Calculated properties

Q: What does RPBE//r2SCAN+rVV10 give for the reaction Ga(CH3)3(g) → Ga(CH3)2* + CH3* (dissociative adsorption; Ga(CH3)2 goes to the Ge rest atom and CH3 to the Ge adatom) at an adatom and the nearest rest atom (bare Ge and bare Ge) on unpassivated Ge(111)-2×2 surface with germanium adatoms (1.66 nm² simulation cell) (remark: not checked against measurements)?
A: The adsorption energy before reaction (negative if bound) is 0.08 eV and the reaction energy ΔE, separated reactants → product is -0.49 eV.

Task: estimate the rev-vdW-DF2//r2SCAN+rVV10 result for the reaction OH* + NH3 → NH2* + H2O (surface group's replacement) on ($\bar{1}$11) surface of monoclinic HfO$_2$, hydroxylated with 2.3 terminal and 2.3 bridging OH per nm² (computational cell spanning 1.31 nm^2) (remark: not checked against measurements).
Answer: reactant adsorption energy (negative if bound) -1.35 eV, reaction energy from separated reactants to separated products 0.75 eV, energy of the separated products relative to the separated reactants for the best site identified 0.52 eV, energy of reaction with all products still adsorbed, relative to the isolated reactants -0.01 eV and desorption energy E$_{des}$ of the gaseous product 0.76 eV

Q: What does rev-vdW-DF2//r2SCAN+rVV10 give for the reaction O-Zr(NMe2)3* + H2 → O-ZrH(NMe2)2* + HNMe2 (co-reactant's ligand exchange; following O-H* + Zr(NMe2)4 → O-Zr(NMe2)3* + HNMe2; the grafted Zr is bonded to one O and one OH of the surface) on α-cristobalite SiO2(101) with 4.9 single silanols per nm² (1.63 nm² cell) (remark: not checked against measurements; the starting surface has a lower form)?
A: The reactant adsorption energy (negative if bound) is -0.11 eV, the reaction energy from separated reactants to separated products is 1.27 eV, the energy of the separated products relative to the separated reactants for the best site identified is 1.01 eV, the energy of reaction with all products still adsorbed, relative to the isolated reactants is 0.33 eV and the desorption energy E$_{des}$ of the gaseous product is 0.93 eV.

Task: estimate the rev-vdW-DF2//r2SCAN+rVV10 result for the etch step *Al + *NH2 + HF(g) → *Al-F + NH3(g) (HF turning NH2 into NH3; once the site has reacted with 2 HF) on uncovered AlN (10$\bar{1}$0) crystal face (lateral cell size: 0.93 nm²) (remark: not checked against measurements).
Answer: reactant adsorption energy (negative if bound) -1.14 eV and reaction energy from separated reactants to separated products -0.67 eV

Task: estimate the r2SCAN+rVV10 result for the reaction O-H* + GeH4 → O-GeH3* + H2 (first ligand exchange) on hydroxylated α-Al$_2$O$_3$(0001) surface bearing 15.3 bridging OH per nm² (computational cell spanning 1.37 nm^2) (remark: not checked against measurements).
Answer: reactant adsorption energy (negative if bound) -0.28 eV, reaction energy from separated reactants to separated products 0.04 eV, energy of the separated products relative to the separated reactants for the best site identified -0.18 eV, energy of reaction with all products still adsorbed, relative to the isolated reactants -0.06 eV and desorption energy E$_{des}$ of the gaseous product 0.09 eV

Task: estimate the HSE06-D3(BJ)//r2SCAN+rVV10 with a ωB97M-V cluster correction result for the reaction Si-H* + B(OEt)3 → Si-B(OEt)2* + EtOH (ligand exchange on a hydrogen-ended surface) on Si(100)-2×1 slab with the dangling bond of every dimer atom saturated by one H (computational cell spanning 1.18 nm^2) (remark: not checked against measurements).
Answer: reactant adsorption energy (negative if bound) -0.60 eV, reaction energy from separated reactants to separated products 1.08 eV, energy of reaction with all products still adsorbed, relative to the isolated reactants 0.71 eV and desorption energy E$_{des}$ of the gaseous product 0.37 eV

Task: estimate the r2SCAN+rVV10 result for the etch step COF2(g) → COF (on 1 Ga and 1 O) + F (on 2 Zn), with the surface's O-Ga and In-O formed (COF2 breaking its C-F bond) on adsorbate-free amorphous InGaZnO$_4$ (lateral cell size: 1.16 nm²) (remark: not checked against measurements; one patch of a glass that a learned potential made; the adsorbed state is a chemically bound adduct; the path starts from an adduct).
Answer: reactant adsorption energy (negative if bound) -1.48 eV

Task: estimate the HSE06-D3(BJ)//r2SCAN+rVV10 with a CCSD(T) cluster correction result for the reaction N-SiH2(NEt2)* + NH2 → N-SiH2(NEtCHMe)* + NH3 (hydrogen abstraction by a radical; following N-H* + SiH2(NEt2)2 → N-SiH2(NEt2)* + HNEt2; the grafted Si is bonded to one NH of the surface) on NH$_2$/NH-terminated β-Si$_3$N$_4$(0001) (6.0 and 6.0 nm⁻², respectively) (computational cell spanning 1.50 nm^2) (remark: not checked against measurements; no other adsorption site was searched).
Answer: reactant adsorption energy (negative if bound) 0.03 eV

Task: estimate the r2SCAN+rVV10 result for the etch step (*Ge)2(*SiH)Ge• + CH3Cl(g) → (*Ge)2(*SiH)GeCl + CH3(g) (the dangling bond taking Cl from CH3Cl) on H-covered Si$_{0.5}$Ge$_{0.5}$(100) surface (2×1, 1 H on each dimer atom) (lateral cell size: 1.22 nm²) (remark: not checked against measurements; one random arrangement of the alloy).
Answer: reactant adsorption energy (negative if bound) -0.25 eV, reaction energy from separated reactants to separated products -0.15 eV, reaction energy ΔE$_r$ (free reactants to adsorbed products, desorption excluded) -0.20 eV and desorption energy of the gas-phase product 0.05 eV

Task: estimate the rev-vdW-DF2//r2SCAN+rVV10 result for the reaction ZnEt2 → ZnEt* + Et* (dissociative adsorption) on InAs(110) surface, no adsorbates or surface termination groups (1.57 nm² simulation cell) (remark: not checked against measurements).
Answer: adsorption energy before reaction (negative if bound) -0.69 eV, reaction energy ΔE, separated reactants → product -0.96 eV and energy of reaction from isolated reactants to product, at the best site identified -1.04 eV

Q: What does HSE06-D3(BJ)//r2SCAN+rVV10 give for the reaction Zn(C2H5)2(g) → ZnC2H5* + C2H5* (dissociative adsorption; ZnC2H5 goes to the As atom and C2H5 to the Ga atom) at the two atoms of one dimer (bare Ga and bare As) on bare GaAs(001)-c(4×4)α (at the center dimer of a dimer block, 1.28 nm² supercell) (remark: not checked against measurements)?
A: The adsorption energy before reaction (negative if bound) is -0.90 eV and the reaction energy ΔE, separated reactants → product is -0.87 eV.

Q: What does RPBE//r2SCAN+rVV10 give for the reaction H2 → H* + H* (dissociative adsorption) on W(110) with an ordered (2×1) O adlayer in triply coordinated sites at θ = 1/2 (1.13 nm² simulation cell) (remark: not checked against measurements)?
A: The adsorption energy before reaction (negative if bound) is 0.03 eV and the reaction energy ΔE, separated reactants → product is -0.63 eV.

Task: estimate the rev-vdW-DF2//r2SCAN+rVV10 result for the ligand transfer O* + CCl4 → O-CCl3* + Cl*, which hands Cl to a top Ni atom (originally bonded to 5 O) on bare NiO(100) (1.38 nm² cell) (remark: not checked against measurements).
Answer: adsorption energy before reaction (negative if bound) -0.69 eV and E$_{rxn}$ at the lowest-energy site found, separated reactants → product -1.75 eV

Q: What does RPBE//r2SCAN+rVV10 give for the ligand transfer O* + PF5 → O-PF4* + F*, which hands F to a top Zn atom (originally bonded to 3 O) on adsorbate-free wurtzite ZnO(10$\bar{1}$0) (in-plane supercell area: 1.34 nm2) (remark: not checked against measurements)?
A: The adsorption energy before reaction (negative if bound) is -0.61 eV and the ΔE$_{rxn}$ (separated reactants → product) is -0.85 eV.

Q: What does ωB97M-V//r2SCAN+rVV10 give for the ligand transfer F* + Hacac → acac* + HF, which hands acac to a top Zn atom (originally bonded to 5 F) on (110) facet of ZnF$_2$ (in-plane supercell area: 1.65 nm2) (remark: not checked against measurements)?
A: The adsorption energy before reaction (negative if bound) is -1.74 eV, the energy of the adsorbed products relative to the separated reactants, before desorption is -0.83 eV and the ΔE$_{rxn}$ (separated reactants → separated products, lowest-energy surface configuration found) is -0.49 eV.

Task: estimate the ωB97M-V//r2SCAN+rVV10 result for the reaction SiH2(g) + H* → SiH3* (insertion in a surface bond) at a surface Si atom on H-covered 3C-SiC(001)-2×1 (1.52 nm² cell) (remark: not checked against measurements; a structure isn't fully relaxed).
Answer: adsorption energy before reaction (negative if bound) -0.88 eV and reaction energy ΔE, separated reactants → product -2.43 eV

Q: What does RPBE//r2SCAN+rVV10 give for the reaction GaCl3(g) + NH2* → NH(GaCl2)* + HCl(g) (exchange with a surface group; the two bonds swap partners) at a surface Ga atom on otherwise unpassivated GaN(10$\bar{1}$0) surface (N-H at a neighbouring site, 1.32 nm² periodic surface cell) (remark: not checked against measurements)?
A: The adsorption energy before reaction (negative if bound) is -1.63 eV.

Q: What does HSE06-D3(BJ)//r2SCAN+rVV10 give for the reaction C2H4(g) → C2H4* (addition to dangling bonds; one C atom bonds to each site) at the two atoms of one dimer (bare C and bare C) on otherwise H-terminated diamond(001)-(2×1) surface (1.01 nm² simulation cell) (remark: not checked against measurements)?
A: The adsorption energy before reaction (negative if bound) is -0.23 eV and the reaction energy ΔE, separated reactants → product is -3.39 eV.

Task: estimate the HSE06-D3(BJ)//r2SCAN+rVV10 result for the ligand transfer F* + CCl4 → Cl* + CFCl3, which hands Cl to the added Al atom (originally bonded to 5 F) on α-AlF$_3$(01$\bar{1}$2) + 1 AlF$_3$ (in-plane supercell area: 1.92 nm2) (remark: not checked against measurements).
Answer: adsorption energy before reaction (negative if bound) -0.61 eV, reaction energy from the separated reactants to the separated products 0.04 eV and energy of the adsorbed products relative to the separated reactants, before desorption 0.76 eV

Q: What does r2SCAN+rVV10 give for the reaction SiCl4 → SiCl3* + Cl* (dissociative adsorption) on clean (0001) surface of Co (0.84 nm² simulation cell) (remark: not checked against measurements)?
A: The adsorption energy before reaction (negative if bound) is -0.54 eV and the energy of reaction from isolated reactants to product, at the best site identified is -2.43 eV.

Task: estimate the RPBE//r2SCAN+rVV10 result for the reaction MoF6 → MoF5* + F* (dissociative adsorption) on clean (110) surface of Ta (1.23 nm² simulation cell) (remark: not checked against measurements; the path was followed in a higher electronic state).
Answer: adsorption energy before reaction (negative if bound) -2.38 eV